First-principles data

OsOCl₂ in Immm, sheet, 1 layer; BEEF-vdW; average DOS within approximately ±0.2 eV of the Fermi level: 0.225 states/eV per atom
Mn₂Fe₂Co₃ in Imm2; PBEsol (remark: doubtful); ΔE_f: 0.0 eV per atom
gadolinium digermanate in P1, silicon substitutional on germanium (site 4 of 4), 1 in 8; HSE06; calculated largest gap near E_F: 5.582 eV; calculated energy gap between occupied and unoccupied states: 5.582 eV; total spin moment per cell: 56 μB; largest single-site spin moment (m_max): 6.848 μB
Zn₄Ge₄SiAs₇ in P1, middle pair; r2SCAN; d_min(Si–Si): 5.590 angstrom
Ru₂Al₃ in I4/mmm; PBEsol; average DOS within approximately ±0.4 eV of the Fermi level: 0.340 states/eV per atom
MgLaZnIn in F4̄3m, (110) facet, 12.8 Å film; MS-B86bl (remark: doubtful: it includes the strain energy of another functional's geometry); γ_surf: 0.8 J m-2
Pt₂Te in P6₃/mmc, phosphorus substitutional on tellurium, 1 in 8; r2SCAN; unit-cell edge length a: 3.853 angstrom; c: 8.911 angstrom; doped-site bond distance d_avg, averaged over the 6 nearest neighbours: 2.488 angstrom; per-atom volume change ΔV/V_0: -2.398 %
Pb3SnSSe3 in Amm2, neutral Se interstitial, 32-atom cell, from the pure elements; PET-OMat-S (machine-learned potential); formation energy E_f: 1.2 eV